Calculated properties

crystal	system	theory	energy relative to the unstrained cell [meV/atom]	mean in-plane stress, positive in tension [GPa]
cubic perovskite BaTiO$_3$	-1.6% equibiaxial strain in (001)	DFT-LDA	8.369	-6.799